Computed values

Q: What does MACE-MPA-0 (machine-learned potential) give for Y₄PdCu₂Zn intermetallic (R-3m) (remark: without LO-TO splitting)?
A: The highest Γ-point phonon frequency is 138 cm^-1.

Task: estimate the GGA-PBEsol result for Ba2GaAgO4 (P4/mmm) (remark: without LO-TO splitting).
Answer: highest Γ-point phonon frequency 553 cm^-1

Task: estimate the PET-OMat-S (machine-learned potential) result for zinc indium iron oxide (Zn₃InFeO₆) (R3m) (remark: without LO-TO splitting).
Answer: highest Γ-point phonon frequency 592 cm^-1

Q: What does PET-OMAD-S (machine-learned potential) give for Ge₃Si₅Sn₆ (R3m) (remark: without LO-TO splitting)?
A: The highest Γ-point phonon frequency is 368 cm^-1.

Task: estimate the GGA-PBEsol result for Ce₄Pt₃AuIn₂ intermetallic (Amm2) (remark: without LO-TO splitting).
Answer: highest Γ-point phonon frequency 160 cm^-1

Task: estimate the MACE-MPA-0 (machine-learned potential) result for Pd₄AuNiSn₄ intermetallic (Pm) (remark: without LO-TO splitting).
Answer: highest Γ-point phonon frequency 210 cm^-1

Q: What does MACE-MPA-0 (machine-learned potential) give for AuInO2 (R-3m) (remark: without LO-TO splitting)?
A: The highest Γ-point phonon frequency is 532 cm^-1.

Task: estimate the HSE06 result for HfOs4Zn2Ge (P4/mmm) (remark: without LO-TO splitting).
Answer: highest Γ-point phonon frequency 261 cm^-1